DFT results

We ran PBEsol on polar orthorhombic (Pca21) HfO2 with La on 6.25% of the cation sites and compensating vacancies on 1.56% of the O sites (in-plane cell vectors of the polar phase's (111) plane scaled by +1% biaxial strain, own orientation of lowest energy, one special quasi-random Hf30La2O63 cell) (remark: not checked against measurements) and found that its min(apc, bpc, cpc) is 5.066 angstrom, its pseudocubic lattice parameter bpc, with apc ≤ bpc ≤ cpc is 5.107 angstrom and its longest edge of the pseudocubic cell is 5.278 angstrom.

We ran r²SCAN+rVV10 on polar orthorhombic (Pca21) HfO2 with Nd on 6.25% of the cation sites and compensating vacancies on 1.56% of the O sites (clamped to the polar phase's (111) plane at -2% biaxial strain, in its own lowest orientation, one quasi-random Hf30Nd2O63 cell) (remark: not checked against measurements) and found that its min(apc, bpc, cpc) is 5.026 angstrom, its pseudocubic lattice parameter bpc, with apc ≤ bpc ≤ cpc is 5.061 angstrom and its longest edge of the pseudocubic cell is 5.212 angstrom.

When the non-polar Pbcn phase of HfO2 with 3.12% of the cations replaced by Mg and 3.12% by Mo (stress-free, Hf30MgMoO64 SQS supercell, one configuration) is calculated with r²SCAN+rVV10 (remark: not checked against measurements), the min(apc, bpc, cpc) is 4.890 angstrom, the pseudocubic lattice parameter bpc, with apc ≤ bpc ≤ cpc is 5.194 angstrom and the longest edge of the pseudocubic cell is 5.708 angstrom.

When the antipolar Pbca phase of ZrO2 with Tb substituted on 12.5% of the cation sites and 3.12% of the O sites vacant for charge compensation (stress-free, Zr28Tb4O62 SQS supercell, one configuration) is calculated with r²SCAN+rVV10 (remark: not checked against measurements), the min(apc, bpc, cpc) is 5.088 angstrom, the pseudocubic lattice parameter bpc, with apc ≤ bpc ≤ cpc is 5.150 angstrom and the longest edge of the pseudocubic cell is 5.280 angstrom.

When ferroelectric Pca21-phase ZrO2 with uncompensated V_O (1.56% of O sites) (coherent with the polar phase's (001) plane at 0% biaxial strain, in its own energetically preferred orientation, Zr32O63 simulation cell) is calculated with r2SCAN (remark: not checked against measurements), the min(apc, bpc, cpc) is 5.073 angstrom, the pseudocubic lattice parameter bpc, with apc ≤ bpc ≤ cpc is 5.089 angstrom and the longest edge of the pseudocubic cell is 5.284 angstrom.

When Al-Mo co-doped m-HfO2 (P21/c), 12.5 cat% Al and 6.25 cat% Mo (stress-free, Hf26Al4Mo2O64 SQS supercell, one configuration) is calculated with r2SCAN (remark: not checked against measurements), the min(apc, bpc, cpc) is 5.068 angstrom, the pseudocubic lattice parameter bpc, with apc ≤ bpc ≤ cpc is 5.086 angstrom and the longest edge of the pseudocubic cell is 5.316 angstrom.

When antipolar orthorhombic Pbca HfO2 with cation fractions of 6.25% aluminum and 3.12% molybdenum (stress-free, Hf29Al2MoO64 SQS supercell, one configuration) is calculated with PBEsol (remark: not checked against measurements), the min(apc, bpc, cpc) is 4.963 angstrom, the pseudocubic lattice parameter bpc, with apc ≤ bpc ≤ cpc is 5.028 angstrom and the longest edge of the pseudocubic cell is 5.189 angstrom.

When non-polar orthorhombic (Pbcn) HfO2 with Gd on 6.25% of the cation sites and compensating vacancies on 1.56% of the O sites (clamped to the polar phase's (111) plane at +3% biaxial strain, in its own lowest orientation, one quasi-random Hf30Gd2O63 cell) is calculated with PBEsol (remark: not checked against measurements), the min(apc, bpc, cpc) is 5.049 angstrom, the pseudocubic lattice parameter bpc, with apc ≤ bpc ≤ cpc is 5.217 angstrom and the longest edge of the pseudocubic cell is 5.539 angstrom.

When non-polar orthorhombic (Pbcn) Hf0.75Zr0.25O2 with Ca on 3.12% of the cation sites and compensating vacancies on 1.56% of the O sites (stress-free, one quasi-random Hf23Zr8CaO63 cell) is calculated with r2SCAN (remark: not checked against measurements), the min(apc, bpc, cpc) is 4.944 angstrom, the pseudocubic lattice parameter bpc, with apc ≤ bpc ≤ cpc is 5.231 angstrom and the longest edge of the pseudocubic cell is 5.716 angstrom.

When Sn-doped monoclinic HfO2 (P21/c) with 6.25% of cation sites substituted (in-plane cell vectors of the polar phase's (001) plane scaled by 0% biaxial strain, own orientation of lowest energy, one special quasi-random Hf30Sn2O64 cell) is calculated with r2SCAN (remark: not checked against measurements), the min(apc, bpc, cpc) is 5.027 angstrom, the pseudocubic lattice parameter bpc, with apc ≤ bpc ≤ cpc is 5.255 angstrom and the longest edge of the pseudocubic cell is 5.275 angstrom.

We ran r²SCAN+rVV10 on tetragonal (P42/nmc) ZrO2 with Ho on 12.5% of the cation sites and compensating vacancies on 3.12% of the O sites (stress-free, one quasi-random Zr28Ho4O62 cell) (remark: not checked against measurements) and found that its min(apc, bpc, cpc) is 5.125 angstrom, its pseudocubic lattice parameter bpc, with apc ≤ bpc ≤ cpc is 5.126 angstrom and its longest edge of the pseudocubic cell is 5.156 angstrom.

We ran PBEsol on the non-polar Pbcn phase of HfO2 with 3.12% of the cations replaced by Ca and 6.25% by Ta (stress-free, Hf29Ta2CaO64 SQS supercell, one configuration) (remark: not checked against measurements) and found that its min(apc, bpc, cpc) is 4.902 angstrom, its pseudocubic lattice parameter bpc, with apc ≤ bpc ≤ cpc is 5.203 angstrom and its longest edge of the pseudocubic cell is 5.725 angstrom.

We ran r2SCAN on tetragonal P42/nmc ZrO2 with Ba and Mo substituting 3.12% and 3.12% of the cations, respectively (stress-free, Zr30BaMoO64 SQS supercell, one configuration) (remark: not checked against measurements) and found that its min(apc, bpc, cpc) is 5.119 angstrom, its pseudocubic lattice parameter bpc, with apc ≤ bpc ≤ cpc is 5.129 angstrom and its longest edge of the pseudocubic cell is 5.273 angstrom.

When tetragonal P42/nmc ZrO2 with Ge and Sn substituting 6.25% and 6.25% of the cations, respectively (stress-free, Zr28Ge2Sn2O64 SQS supercell, one configuration) is calculated with LDA (remark: not checked against measurements), the min(apc, bpc, cpc) is 5.019 angstrom, the pseudocubic lattice parameter bpc, with apc ≤ bpc ≤ cpc is 5.033 angstrom and the longest edge of the pseudocubic cell is 5.125 angstrom.

We ran LDA on polar orthorhombic (Pca21) ZrO2 with La on 6.25% of the cation sites and compensating vacancies on 1.56% of the O sites (in-plane cell vectors of the polar phase's (001) plane scaled by -2% biaxial strain, own orientation of lowest energy, one special quasi-random Zr30La2O63 cell) (remark: not checked against measurements) and found that its min(apc, bpc, cpc) is 4.941 angstrom, its pseudocubic lattice parameter bpc, with apc ≤ bpc ≤ cpc is 5.134 angstrom and its longest edge of the pseudocubic cell is 5.263 angstrom.

We ran r²SCAN+rVV10 on polar orthorhombic ZrO2 with Ce substituting for 6.25% of the cations (in-plane cell vectors of the polar phase's (001) plane scaled by +3% biaxial strain, own orientation of lowest energy, one special quasi-random Zr30Ce2O64 cell) (remark: not checked against measurements) and found that its min(apc, bpc, cpc) is 4.995 angstrom, its pseudocubic lattice parameter bpc, with apc ≤ bpc ≤ cpc is 5.240 angstrom and its longest edge of the pseudocubic cell is 5.447 angstrom.

We ran r2SCAN on non-polar orthorhombic (Pbcn) Hf0.75Zr0.25O2 with Ga on 12.5% of the cation sites and compensating vacancies on 3.12% of the O sites (stress-free, one quasi-random Hf21Zr7Ga4O62 cell) (remark: not checked against measurements) and found that its min(apc, bpc, cpc) is 4.917 angstrom, its pseudocubic lattice parameter bpc, with apc ≤ bpc ≤ cpc is 5.197 angstrom and its longest edge of the pseudocubic cell is 5.669 angstrom.

When antipolar orthorhombic Pbca ZrO2 with cation fractions of 6.25% calcium and 12.5% niobium (stress-free, Zr26Nb4Ca2O64 SQS supercell, one configuration) is calculated with PBEsol (remark: not checked against measurements), the min(apc, bpc, cpc) is 5.015 angstrom, the pseudocubic lattice parameter bpc, with apc ≤ bpc ≤ cpc is 5.074 angstrom and the longest edge of the pseudocubic cell is 5.245 angstrom.

We ran LDA on Al-substituted m-phase Hf0.75Zr0.25O2 (P21/c) with an Al cation fraction of 6.25% and a compensating O-vacancy fraction of 1.56% (stress-free, Hf23Zr7Al2O63 SQS supercell, one configuration) (remark: not checked against measurements) and found that its min(apc, bpc, cpc) is 5.056 angstrom, its pseudocubic lattice parameter bpc, with apc ≤ bpc ≤ cpc is 5.109 angstrom and its longest edge of the pseudocubic cell is 5.223 angstrom.

When polar orthorhombic (Pca21) ZrO2 with Y on 12.5% of the cation sites and compensating vacancies on 3.12% of the O sites (in-plane cell vectors of the polar phase's (001) plane scaled by -2% biaxial strain, own orientation of lowest energy, one special quasi-random Zr28Y4O62 cell) is calculated with LDA (remark: not checked against measurements), the min(apc, bpc, cpc) is 4.955 angstrom, the pseudocubic lattice parameter bpc, with apc ≤ bpc ≤ cpc is 5.115 angstrom and the longest edge of the pseudocubic cell is 5.264 angstrom.

When Hf0.5Zr0.5O2 in the tetragonal P42/nmc structure with Y replacing 3.12% of the cations and F replacing 1.56% of the anions (stress-free, Zr16Hf15YO63F SQS supercell, one configuration) is calculated with LDA (remark: not checked against measurements), the min(apc, bpc, cpc) is 5.027 angstrom, the pseudocubic lattice parameter bpc, with apc ≤ bpc ≤ cpc is 5.029 angstrom and the longest edge of the pseudocubic cell is 5.113 angstrom.